Si$_{4}$GeSn$_{3}$ (space group Cm); PBEsol; mean atomic volume 25.3 Å³ per atom
CdZn$_{3}$O$_{4}$ (space group P3m1), ε$_{biax}$ = +0.75% in the (0001) plane; PBEsol; mean atomic volume 12.9 Å³ per atom
BaPbSn2O6 (space group P4/mmm); r2SCAN; mean atomic volume 13.8 Å³ per atom
PdNi$_{2}$ZnSb$_{4}$ (space group P2/m); MACE-MPA-0 (machine-learned potential); mean atomic volume 19.7 Å³ per atom